First-principles data

Ba$_{3}$CoCu$_{2}$La$_{6}$ (space group No. 162) / AM05 (remark: doubtful: it includes the strain energy of another functional's geometry) / E$_{form}$ 0.08 eV/atom
AlNV$_{2}$ (space group No. 194), point defect Vac$_\text{Al}^{0}$, 32-atom simulation cell / r²SCAN / average outward displacement of the defect's nearest neighbors 0.000 Å / maximum displacement of a host atom from its unrelaxed position 0.042 Å
(11-20)-oriented Al2 Ce1 Ge2 surface (space group P-3m1, #164), t_film = 6.4 Å / GGA-PBEsol / mean NN distance 2.619 Å / extent of the slab's atomic coordinates along the surface normal 4.542 Å / shortest interatomic distance 2.513 Å
CoSiV (space group No. 166) / CAM-B3LYP / calculated width of the largest electronic gap close to E$_{F}$ 2.855 eV / calculated energy gap between occupied and unoccupied states 2.855 eV
Al$_{2}$O$_{4}$Sn (space group No. 40), point defect Sn$_\text{Al}^{0}$, 42-atom supercell, referenced to the pure elements / HSE / formation energy 5.98 eV
Ru$_{6}$TaTi$_{5}$ (space group No. 71) / r2SCAN+SOC / DOS near E$_{F}$ (about ±0.4 eV) 0.381 states/eV per atom
BaGa (100) (space group No. 139), slab thickness = 11.0 Å / GGA-PBEsol (remark: doubtful) / DOS near E$_{F}$ (about ±0.2 eV) 1.007 states/eV per atom
CoMnPtZn (space group No. 216), point defect Ga$_\text{Co}$, substituted fraction x = 1/8 / GGA-PBEsol (remark: doubtful) / total spin magnetic moment of the cell 34.89 μB
MgY2F8 (space group C2/m), (001) surface, 12.9 Å film / SevenNet-l3i5+D3(BJ) (machine-learned potential) / E$_{surf}$ 0.80 J/m²
Rh$_{3}$Zn (space group No. 194) / GGA-PBEsol / DOS near E$_{F}$ (about ±0.4 eV) 1.274 states/eV per atom
Rb2AgNiF6 (space group Fm-3m), (110) surface, 5.9 Å film / r²SCAN / net magnetization 0.10 μ_B/atom
GeK$_{2}$MgSe$_{4}$ (100) (space group No. 121), slab thickness = 11.9 Å / TM / VBM depth below vacuum 5.82 eV
Bi$_{2}$CuZr$_{6}$ (space group No. 189) / vdW-DF3-opt2 / DOS near E$_{F}$ (about ±0.4 eV) 0.881 states/eV per atom
PbPdYb (10$\bar{1}$0) (space group No. 189), slab thickness = 20.3 Å / GGA-PBEsol / work function 3.43 eV
lead hafnate (110) (space group No. 12), slab thickness = 14.9 Å / HSE / electron affinity (EA) 2.00 eV
ScBiSe (space group P4/nmm) / r²SCAN / cell length a 4.205 Å / cell length c 8.492 Å / ρ$_{calc}$ 7.362 g/cm³ / mean NN distance 2.775 Å / mean nearest-neighbour (NN) distance of selenium for a coordination number of 5 2.959 Å